First-principles data

## monoclinic In4Al2N5As (Cm), neutral v_N center (next to 1 Al), 36-atom supercell, elemental reference states
optB88-vdW results
remark: doubtful: it includes the strain energy of another functional's geometry
E_f: 2.28 eV

## orthorhombic LaCrSe3 (Pnma)
HSE06 results
calculated energy band gap: 0.27 eV

## tetragonal MgMnCu2S4 (I-42m), (100) facet, thickness t = 10.6 Å
r2SCAN results
density of states within about 0.2 eV of the Fermi energy: 0.293 states/eV per atom
spin polarization P close to the Fermi level: 99.14 %
maximum spin magnetic moment on a single atom: 4.061 μB

## rhombohedral ordered In0.875Al0.125As (R3m), neutral v_As center (site 8 of 8), 48-atom supercell, elemental reference states
PBEsol results
remark: doubtful
E_f: 3.19 eV

## trigonal CsNa2Li3Bi2 (P3m1)
LDA results
remark: doubtful: it includes the strain energy of another functional's geometry
ΔE_mix vs. P3m1 CsNa5Bi2 and P3m1 CsLi5Bi2: 33.13 meV atom⁻¹

## tetragonal RuCo2CuAl4 (I4/mmm), (100) facet, thickness t = 3.9 Å
PBEsol results
remark: doubtful
density of states within about 0.2 eV of the Fermi energy: 0.951 states/eV per atom

## tetragonal Li2TlAlSe4 (I-4)
HSE06 results
calculated max. energy gap near EF: 2.414 eV
calculated energy gap between occupied and unoccupied states: 2.414 eV

## tetragonal YRhAl5 (P4/mmm)
HISS results
density of states within about 0.4 eV of the Fermi energy: 0.217 states/eV per atom
polycrystalline shear modulus in the Voigt-Reuss-Hill approximation: 76.14 GPa
VRH-averaged elastic modulus E: 184.1 GPa
C11: 214.1 GPa
C12: 43.24 GPa
C13: 54.00 GPa

## perovskite YGaO3 (Pnma), Se_O center (4-fold site), 1 in every 24 substituted
SevenNet-l3i5 (machine-learned potential) results
substitutional energy: 5.13 eV

## trigonal ordered Hf0.5Zr1.5N (P-3m1), neutral Zr_Hf center, 36-atom supercell, elemental reference states
r2SCAN results
E_f: 0.03 eV

## Ca2Cu3ZnGe4 (P-4m2), neutral B interstitial, 30-atom cell, from the pure elements
PET-MAD-S 1.6 (machine-learned potential) results
E_f: 2.65 eV

## rhombohedral Pt2Te3 (R-3c), neutral Te_i center, simulation box of 30 atoms
BEEF-vdW results
density of states within about 0.4 eV of the Fermi energy: 0.520 states/eV per atom

## K2NiF4-type distrontium ruthenate, P_O center (next to 1 Ru), 1 in every 20 substituted
HSE06 results
substitutional energy: 5.20 eV

## SnGe3Se3Te (R3m), (11-20) surface, 4.0 Å film
HISS+SOC results
calculated energy band gap: 1.60 eV

## tetragonal Fe3Co4Al (P4/mmm), Ga_Al center, 1 in every 4 substituted
r2SCAN results
density of states within about 0.4 eV of the Fermi energy: 0.226 states/eV per atom
spin polarization P close to the Fermi level: 28.50 %
total spin moment ms of the cell: 59.85 μB
maximum spin magnetic moment on a single atom: 3.084 μB

## L12 Pt3Sn, Ti_Sn center, 1 in every 8 substituted
mBEEF results
density of states within about 0.4 eV of the Fermi energy: 0.355 states/eV per atom

## monoclinic rubidium superoxide (C2/c), (010) facet, thickness t = 4.5 Å
HSE06 results
remark: doubtful
electron affinity χ: 3.42 eV

## orthorhombic NbMoS2Se2 (Imm2), neutral v_Nb center (next to 4 S and 2 Se), simulation box of 24 atoms
PBEsol results
density of states within about 0.4 eV of the Fermi energy: 0.287 states/eV per atom

## cubic manganese aluminum (Pm-3m)
PBEsol+DMFT results
maximum long-time d-shell magnetic moment in the paramagnetic phase: 2.469 μB
maximum instantaneous local moment of a d shell: 2.903 μB

## CaMgCu (Pbcm), (100) surface, 11.4 Å film
PBEsol results
E_vac − EF: 2.82 eV

## hexagonal zinc telluride (P6422), Ta_Zn center, 1 in every 12 substituted
r2SCAN results
calculated max. energy gap near EF: 0.209 eV
calculated energy gap between occupied and unoccupied states: 0.209 eV
expt.: undoped ZnTe (F-43m): band gap = 2.26 eV (298 K)

## tetragonal NbRh (P4/mmm), Ta_Rh center, 1 in every 16 substituted
OFR2 results
density of states within about 0.4 eV of the Fermi energy: 0.803 states/eV per atom

## cubic Cs2NaTiF6 (Fm-3m), neutral Ti_i center, simulation box of 30 atoms
r2SCAN results
density of states within about 0.4 eV of the Fermi energy: 0.225 states/eV per atom
spin polarization P close to the Fermi level: 60.82 %
total spin moment ms of the cell: 3.278 μB
maximum spin magnetic moment on a single atom: 0.954 μB

## tetragonal In6AlSb7 (I-4m2), Ga_In center (site 1 of 3), 1 in every 12 substituted
optPBE-vdW results
remark: doubtful: it includes the strain energy of another functional's geometry
substitutional energy: -0.06 eV